Simulation summary

the reaction CH2CO* → CH2* + CO* on Ru(10-15) / rev-vdW-DF2 (remark: this method missed its lab check; the saddle is mainly another motion than the bond's breaking) / barrier height from the adsorbed reactant to the transition state: 0.72 eV / TS energy vs. gas-phase reactant: -1.66 eV
monoclinic ZrO₂ in P2₁/c, C_O–v_O center, charge -1, spin 1/2, on the O site with 4 Zr at a mean 2.21 Å and the O site with 3 Zr at a mean 2.09 Å, about C1 symmetry, nucleus: Zr with 5 O at 2.07 to 2.32 Å and 1 C at 2.10 Å, 3.47 Å from the atom with the most spin / r²SCAN on HSE06 geometries / Voronoi spin population of the atom: 0.162 electrons
unsupported 4-cation-layer (011) slab cleaved from ferroelectric o-Hf₀.₅Zr₀.₅O₂ (Pca21), polar axis c, Hf and Zr in alternate planes, bare / LDA on r²SCAN+rVV10 geometries (remark: not checked against measurements; includes the effect of the field from its faces' net charge; it may have no barrier to the lower form; only metastable) / surface excess energy per unit area relative to the parent crystal, averaged over both sides: 1.920 J m⁻² / energy above the bulk monoclinic (P21/c) polymorph: 1166.2 meV per cation
unsupported 7-cation-layer (110) slab cleaved from ferroelectric o-HfO₂ (Pca21), polar axis c, bare / HSE06 on r²SCAN+rVV10 geometries (remark: not checked against measurements; the k-mesh can miss a band edge) / higher of the two faces' vacuum levels minus the valence band edge energy: 6.20 eV / ionization energy of the surface with the lower vacuum level: 6.08 eV / EA (higher-vacuum-level surface): 1.59 eV / χ (surface with lower E_vac): 1.46 eV / theoretical bandgap energy (counting any surface states): 4.6 eV
Ta(NMe2)5 adsorbed on dried amorphous SiO2, with strained, exposed Si and 1.4 free OH per nm², coverage 0.69 per nm², intact / r²SCAN+rVV10 (remark: one small patch, and a learned potential made the glass; the surface is metastable, as it has a lower form; at best metastable, as a reacted form is lower in r2SCAN+rVV10) / surface distortion energy: 3.14 eV / adsorbate distortion energy: 2.91 eV / adsorbate-slab interaction energy, excluding deformation energies: -7.75 eV / nonlocal correlation contribution to the adsorption energy (dispersion): -0.92 eV
amorphous InGaZnO4 (cooled at 270 K/ps), O atom (bonded to 2 In and 1 Zn; 2.88 Å from the defect) at interstitial H (charge -1; as H on metal; nearest metals Ga at 1.7 Å, In at 2.0 Å, In at 2.7 Å, Ga at 3.1 Å and Ga at 3.1 Å) / LAK on r²SCAN geometries (remark: such values missed their lab check; a learned potential made the glass; usually not the lowest form at this charge) / oxygen-17 quadrupolar coupling C_Q: 5.19 MHz
HfCl₄/a-Si₃N₄ (4.3 NH₂ nm⁻², 4.3 NH nm⁻²), coverage 0.86 per nm², intact / HSE06-D3//r²SCAN+rVV10 (remark: not checked against measurements; one small patch, and a learned potential made the glass; the surface is metastable, as it has a lower form) / adsorption energy, negative when adsorption is favourable: -2.35 eV
Se-site H in free-standing 1T-HfSe₂ single layer / r²SCAN+rVV10 / ground-state charge for electron chemical potential at midgap: 1 e
W in Im-3m, O migration by the interstitial mechanism / RPBE on rescaled r²SCAN geometries (remark: the same calculation in r2SCAN missed its lab check on diffusivities) / 3D migration energy barrier Em without zero-point correction: 0.17 eV / ZPE-corrected 3D migration barrier (ZPE from r2SCAN): 0.14 eV
first transition state in the aqueous cleavage of the Si-Si bond of SiF-Si across the dimer of a nine-atom cage cut from Si(100) and capped with H (a cluster model of silicon) by water, 3 further explicit waters, in pure water, direct path with no adduct; at this point: Si-O forms, Si-Si breaks and H transfer / B3LYP-D4/C-PCM / d(Si–Si) for the bond to the leaving group: 3.553 Å / abs(ν_imag): 108 cm-1 / Si···O distance for the bond being formed: 1.678 Å / forming bond–leaving group bond angle: 88 deg
amorphous In-Ga-Zn-O (In:Ga:Zn = 4:2:3), O atom (bonded to 1 In and 2 Ga; to 2 In and 2 Ga without the defect; 3.33 Å from the defect) at an O vacancy (charge +2; the missing O was bonded to 2 In and 1 Ga; nearest metals In at 2.3 Å, In at 2.3 Å, Ga at 2.4 Å, Zn at 2.6 Å and Zn at 3.4 Å) / LAK on r²SCAN geometries (remark: such values missed their lab check; a learned potential made the glass) / oxygen-17 quadrupolar coupling C_Q: 5.77 MHz
reaction NbH3(cyclo[CCHCHCHCH])(Cp)* → NbH3(Cp)* + cyclo[CCHCHCHCH]* on Si-terminated NbSi2(10-12) / harmonic transition-state theory on RPBE//rev-vdW-DF2 / log10 k_fwd (s⁻¹) at 200 °C: 4.1 / log10 k_fwd (s⁻¹) at 300 °C: 5.9 / log10 k_fwd (s⁻¹) at 400 °C: 7.1
gas-phase dissociation SiF3(dmae) → SiF3 + dmae, dmae: 2-dimethylaminoethoxo / B2GP-PLYP-D3(BJ)//ωB97X-D3(BJ) (remark: not checked against measurements) / D_0: 5.63 eV
gas-phase reaction Y(NMe2)3 + NH3 → Y(NH2)(NMe2)2 + HNMe2 / PBE0-D3(BJ) / magnitude of the imaginary vibrational frequency at the first-order saddle point: 1231 cm-1 / breaking N-H bond length in the transition state: 1.272 Å / breaking Y-N bond length in the transition state: 2.339 Å / forming N-H bond length in the transition state: 1.367 Å / forming Y-N bond length in the transition state: 2.370 Å
polar orthorhombic (Pca21) HfO2 with La on 6.25% of the cation sites and compensating vacancies on 1.56% of the O sites, (001) film at -1% biaxial strain, one quasi-random Hf30La2O63 cell / r²SCAN+rVV10 / average Born effective charge of La: 4.31 e / average Born effective charge of Hf: 5.18 e / average Born effective charge of O: -2.60 e
RuCp2 adsorbed on Si(100)-(2×1), with one H on each dimer atom, coverage 0.85 per nm², intact / r²SCAN+rVV10 / sum of the net atomic Bader charges over the adsorbate: 0.00 e / adsorption-induced vacuum level shift: -0.25 eV
a single Cu adatom on Cu(110) under 1.5% of biaxial tension / RPBE (remark: the same calculation in r2SCAN+rVV10 missed its lab check on metal adatoms) / adsorption energy referenced to the isolated gas-phase atom (negative if bound): -2.775 eV
a-In-Ga-O (cation ratio In:Ga = 1:2), In atom (bonded to 5 O; 2.51 Å from the defect) at interstitial H (charge +1; as a hydroxyl; nearest metals Ga at 2.3 Å, In at 2.5 Å, In at 2.5 Å, Ga at 2.7 Å and Ga at 2.9 Å) / r²SCAN (remark: not checked against measurements; a learned potential made the glass; without the cell's charged background, about 0.2 eV higher per unit of positive charge; with the core hole its sign may differ) / In 1s binding energy shift in the initial-state approximation, relative to the In mean in the pristine film: 0.10 eV / In 1s binding energy shift in the initial-state approximation, relative to the same atom without the defect: 0.23 eV
Cu–Nb pair (neutral atoms, isolated), lowest electronic state found, positive if the Nb end is positive / scalar-relativistic r²SCAN / μ(R = 1.3 Å): 4.47 D / μ(R = 1.4 Å): 4.19 D / μ(R = 1.5 Å): 3.89 D / μ(R = 1.6 Å): 3.58 D / μ(R = 1.8 Å): 1.77 D / μ(R = 2 Å): 1.48 D
substitutional Sr on the Hf site with a paired O vacancy at the 180° domain boundary on the (010) plane in polar Pca2₁ HfO₂, with the tetragonal pattern kept and the polar layers in register, charge 0, defect at (0, 0, 0) and (0.25, -0.25, 0.25) of the non-polar parent's cell, 3-fold O site, one defect per 53 Å² of wall / r²SCAN+rVV10 (remark: not checked against measurements; the defect partly reverses its neighbours; the defect changes its form as the wall passes; a layer can be half reversed, so the wall's places are only nominal) / defect–domain-wall binding energy (positive = attractive): 0.656 eV
perovskite SrTiO3 with 1 Hf for Ti in 4 formula units, (111) film at -2% biaxial strain, space group P1 / r²SCAN+rVV10 (remark: not checked against measurements; for one orientation of the dopants) / total-energy difference (strained minus stress-free cell): 53.8 meV per formula unit / mean in-plane stress (positive for tension): -7.2 GPa
PF₃* on P-precovered Ir(111), 5.0 P nm⁻², 1.61 nm² cell / optB88-vdW//rev-vdW-DF2 (remark: the same calculation in rev-vdW-DF2 missed its lab check on clean surfaces; the surface itself rearranges; the layer rearranges into a higher form than its reference, and a lower one may exist) / surface binding energy of the adsorbate, Eb (negative if bound): -1.40 eV
amorphous In-Ga-Zn-O (In:Ga:Zn = 2:1:3), Ga atom (with a share of the trapped electrons; neighbours O at 1.85, 1.93 and 1.98 Å; nearest metal Ga at 2.41 Å; 4.66 Å from the defect) at interstitial H (charge -1; as a hydroxyl; nearest metals Ga at 2.4 Å, Zn at 2.5 Å, Zn at 2.5 Å, In at 2.5 Å and Zn at 2.6 Å) / r²SCAN ΔSCF (remark: not checked against measurements; a learned potential made the glass; it may ionize in a larger cell; metals trap two of the electrons, and in HSE06 such forms are almost never as stable as charge +1; includes a lasting rearrangement of the glass; without the cell's charged background, about 0.2 eV higher per unit of positive charge) / EB(Ga 2p) − ⟨EB(Ga 2p, defect-free film)⟩: -0.71 eV
Ni_2 on hydroxylated α-Al₂O₃(0001) (15.3 bridging OH nm⁻²), unreacted with the surface / HSE06+D3(BJ)//r²SCAN+rVV10 (remark: the same calculation in r2SCAN+rVV10 missed its lab check; may include a change of the surface itself) / energy of the heaped or upright form less the flat-lying form: -0.19 eV
4H-SiC in P6₃mc, Mg_C, 4H polytype, quasi-cubic (k) C site, charge +4, Mg relaxed off the site, like an interstitial beside a vacancy, no free-carrier scattering, 1e20 defects/cm³, averaged over directions / PBEsol (partly with r²SCAN force constants) + T-matrix and Boltzmann transport (remark: the same calculation in r2SCAN missed its lab check on dopants that give free carriers; the defect's scattering is probably a little low; from a small supercell, whose images affect the defect strongly; rough, as an atom is too loosely held to be harmonic) / κL at 200 K: 195 W/m·K / κL at 400 K: 105 W/m·K / κL at 600 K: 77.4 W/m·K
Se–Pb pair (neutral atoms, isolated), lowest electronic state found, relative to the separate atoms / scalar-relativistic Hartree-Fock (remark: not checked against measurements; lacks spin-orbit coupling, which matters here) / interatomic potential energy U(r) at r = 1.1 Å: 155.5 eV / interatomic potential energy U(r) at r = 1.2 Å: 100.7 eV / interatomic potential energy U(r) at r = 1.3 Å: 66.00 eV / interatomic potential energy U(r) at r = 1.4 Å: 43.32 eV / interatomic potential energy U(r) at r = 1.5 Å: 28.13 eV / interatomic potential energy U(r) at r = 1.6 Å: 17.80 eV
O–Pb pair (neutral atoms, isolated), lowest electronic state found / scalar-relativistic r²SCAN / ε_HOMO(R = 1.1 Å): -2.87 eV / ε_HOMO(R = 1.2 Å): -3.55 eV / ε_HOMO(R = 1.3 Å): -4.38 eV / ε_HOMO(R = 1.4 Å): -5.09 eV / ε_HOMO(R = 1.5 Å): -5.62 eV / ε_HOMO(R = 1.6 Å): -6.00 eV
RhSi in Pnma, Pt_Rh / LAK + defect scattering theory (remark: not checked against measurements; only the initial slope, as a whole at.% may add far less; may not be converged with the cell's size) / isotropic average of the dilute-limit defect resistivity per at.%: 39.4 μΩ cm per at.%
amorphous In-Ga-Zn-O (In:Ga:Zn = 2:2:1), random atom, defect-free / HSE06 ΔSCF on r²SCAN geometries (remark: not checked against measurements; a learned potential made the glass) / avg. ΔBE(Zn 2p) (16 sites, vs. mean Zn BE of the defect-free film): 0.02 eV / lowest of 16 site-resolved zinc 2p binding-energy shifts, with the zinc mean in the defect-free film taken as zero: -0.43 eV / Zn 2p binding energy minus its mean over Zn atoms in the defect-free film, highest of 16 sites: 0.44 eV / dispersion (1 s.d.) of zinc 2p core-level shifts among 16 sites: 0.23 eV / site-averaged Zn 2p CLS in 4-fold oxygen coordination (10 sites, site BE minus mean Zn BE in the defect-free film): 0.01 eV / site-averaged Zn 2p CLS in 5-fold oxygen coordination (6 sites, site BE minus mean Zn BE in the defect-free film): 0.02 eV
wurtzite AlN doped with 8.33% La on the cation sites, (0001) film at -3% biaxial strain, one quasi-random Al44La4N48 cell, single domain / PBEsol (remark: not checked against measurements) / elastic stiffness C11: 348 GPa / elastic stiffness C12: 168 GPa / elastic stiffness C13: 117 GPa / elastic stiffness C33: 371 GPa / elastic stiffness C44: 76 GPa
Al₃Li in Pm-3m, Li_Al / PBEsol + dilute-defect thermodynamics with r²SCAN vibrations (remark: not checked against measurements) / log10 of the equilibrium defect site fraction (per lattice site) at 400 °C, on-stoichiometry: -2.1 / log10 ceq (per lattice site) at 400 °C, Al-rich by 0.2 at.%: -2.1 / log10 ceq (per lattice site) at 400 °C, Li-rich by 0.2 at.%: -2.0
gas-phase reaction CH3Br → CH3 + Br / a collision-limit estimate on ωB97M-V//PBE0-D3(BJ) with Lindemann falloff (remark: not checked against measurements) / upper-limit log10 k (k in s⁻¹) at 300 °C with 100 Pa of N₂ as bath gas: -13.5